Calculated properties

Crystal  Case  Theory  Zr-N Wiberg bond order (bond to the leaving group)  Zr-F Wiberg bond order (forming bond)
second transition state in the aqueous cleavage of the Zr-N bond of ZrF3-NHZr(OH)3 (a cluster model of the oxidised surface of a nitride of Zr) by HF2⁻  3 further explicit waters, etchant at 1 mol/L, a path on which the metal first binds the new group; at this point: Zr-F forms  ωB97M-V/SMD//B3LYP-D4  0.51  0.07